Computed values

At the HSE06 level, Nb4AsP3 (C2, #5) (remark: without LO-TO splitting) shows a maximum zone-center phonon frequency (no LO-TO splitting) of 406 cm^-1. At the MACE-MPA-0 (machine-learned potential) level, Au2GeS3 (Cc, #9) (remark: without LO-TO splitting) shows a maximum zone-center phonon frequency (no LO-TO splitting) of 379 cm^-1. At the HSE06 level, AlTiZnGa (Pmmm, #47) (remark: without LO-TO splitting) shows a maximum zone-center phonon frequency (no LO-TO splitting) of 340 cm^-1. According to PET-OMat-S (machine-learned potential), LiCuTe (F-43m, #216) (remark: without LO-TO splitting) has a maximum zone-center phonon frequency (no LO-TO splitting) of 295 cm^-1. At the r²SCAN level, Ti2TaNi (P4/mmm, #123) (remark: without LO-TO splitting) shows a maximum zone-center phonon frequency (no LO-TO splitting) of 253 cm^-1. At the MEAM (force field) level, CoPt3 (C2/m) (+1.2% biaxial strain in the (001) plane) (remark: without LO-TO splitting) shows a maximum zone-center phonon frequency (no LO-TO splitting) of 196 cm^-1. According to MACE-MPA-0 (machine-learned potential), PtPdNi4 (F-43m) (on the lattice of MnPdNi4) (remark: without LO-TO splitting) has a maximum zone-center phonon frequency (no LO-TO splitting) of 354 cm^-1. At the r²SCAN level, HfAlC2 (P4/mmm, #123) (+2.4% axial strain along [001] at fixed cross-section) (remark: without LO-TO splitting) shows a maximum zone-center phonon frequency (no LO-TO splitting) of 609 cm^-1. At the r²SCAN level, AgCuCdSnSeS3 (P1, #1) (biaxial ε∥ = -1.5%, (010) plane) (remark: without LO-TO splitting) shows a maximum zone-center phonon frequency (no LO-TO splitting) of 322 cm^-1. According to PET-OMat-S (machine-learned potential), TiIr2In (P4/mmm, #123) (remark: without LO-TO splitting) has a maximum zone-center phonon frequency (no LO-TO splitting) of 215 cm^-1. At the LDA level, caesium hexafluoroosmate(V) (CsOsF6) (R-3m, #166) (remark: without LO-TO splitting) shows a maximum zone-center phonon frequency (no LO-TO splitting) of 684 cm^-1. According to PBEsol, YPt2Ge2 (I4/mmm) (remark: without LO-TO splitting) has a maximum zone-center phonon frequency (no LO-TO splitting) of 276 cm^-1. At the PBEsol level, CaMgZnAl (F-43m, #216) (under an applied pressure of 3 GPa) (remark: without LO-TO splitting) shows a maximum zone-center phonon frequency (no LO-TO splitting) of 279 cm^-1. According to PBEsol, Cs2CaI4 (I4/mmm, #139) (biaxial ε∥ = -0.8%, (001) plane) (remark: without LO-TO splitting) has a maximum zone-center phonon frequency (no LO-TO splitting) of 204 cm^-1. At the r²SCAN level, Mg2Cd3S5 (R3m) (remark: without LO-TO splitting) shows a maximum zone-center phonon frequency (no LO-TO splitting) of 393 cm^-1. At the rVV10 level, 1T-PtSe2 (P-3m1) (+0.5% uniaxial strain along [11-20]) (remark: without LO-TO splitting) shows a maximum zone-center phonon frequency (no LO-TO splitting) of 206 cm^-1.